Computed values

| Compound | Space group | Case | observed | Method | Result |
|---|---|---|---|---|---|
| In2CuSe4 | I-4 | - | - | r2SCAN meta-GGA | r2SCAN square-wire resistivity ρ (w = 8 nm, T = 300 K, any SOC correction included) 97.5 μΩ·cm; r2SCAN Drude scattering time τ of electrons at 300 K, including any SOC correction 11.6 fs; r2SCAN Ziman electron-phonon resistivity at 77 K, SOC-corrected where applicable 14.02 μΩ·cm; intraband plasma energy at the r2SCAN level 2.51 eV; relative increase in electron-phonon resistivity with temperature at 300 K in r²SCAN (spin-orbit correction included, if any) 0.346 % per K; resistivity along the most resistive direction divided by that along the least resistive (r²SCAN, any spin-orbit correction included) 1.07 |
| Be2TeSe | I-42d | - | - | r2SCAN+rVV10 | ρ_calc 4.73 g/cm³; ΔE vs. competing phases 27 meV/atom; cohesive energy of the solid 3.91 eV per atom |
| Al13Pd2 | P-1 | - | - | r2SCAN meta-GGA | bulk modulus B 107 GPa |
| V3Mo3Si2 | R32 | (01-11) surface | - | r2SCAN meta-GGA | specific surface energy 3.1 J m⁻² |
| WNiSrBaO6 | F-43m | - | - | r2SCAN+U | lowest Γ-point optical vibrational wavenumber 5 cm^-1 |
| AlMnTh | Imma | - | - | r2SCAN meta-GGA | E_f -0.3 eV per atom |
| MnCuCl3 | C2/m | (001) surface plane | - | r2SCAN+U+rVV10 | specific surface energy 0.1 J m⁻² |
| AgInSnS4 | Imma | - | - | AMSET without the carriers' screening of phonons (r2SCAN's bands fitted to HSE06's, with spin-orbit coupling) | POP share of the total hole scattering rate at 600 K (pure crystal) 91 %; thermoelectric power factor (PF) anisotropy ratio, best/worst axis, with hole doping optimized for the best axis (AMSET, T = 600 K) 1.6; maximum p-type power factor along the best axis at 600 K from AMSET 19.8 μW/(cm K²); AMSET electrical conductivity at 600 K for a hole concentration of 10¹⁹ cm⁻³ 7 S/cm; hole drift mobility μ computed using AMSET at a carrier density of 10¹⁹ cm⁻³ and 600 K 4 cm² V⁻¹ s⁻¹ |
| PdNb2 | Fmmm | (113) surface plane | - | r2SCAN meta-GGA | specific surface energy 2.2 J m⁻² |
| Ti2CN | R-3m | - | - | r2SCAN meta-GGA | photon-energy span of the hyperbolic band 0.00 eV; CIE 1976 a,b chroma 8; L* value 61; CIELAB a* 1; b* value -8; lowest plasma energy Ep over electric-field directions 6.22 eV |
| Ni3As2 (trinickel diarsenide) | Ibam | - | Ni3As2 (tetragonal): density 7.86 g/cm³ (273 K) | r2SCAN meta-GGA | ρ_calc 8.20 g/cm³; ΔE vs. competing phases 30 meV/atom; cohesive energy of the solid 4.20 eV per atom; N(EF) 0.45 per eV per atom |
| In3Rh4Mn | P4/mmm | - | - | r2SCAN meta-GGA | modulus of rigidity 79 GPa; Young's modulus (Y) 206 GPa |